1. monoclinic hafnium(IV) oxide [P2_1/c], (Nb_Hf + Y_Hf) complex, charge -1, spin 1/2, about C1 symmetry, nucleus: O with 3 Hf at 2.10 to 2.28 Å and 1 Nb at 2.22 Å, 2.22 Å from the atom with the most spin: r²SCAN on HSE06 geometries (remark: the sign means little, as η is near 1) CQ(¹⁷O) 1.07 MHz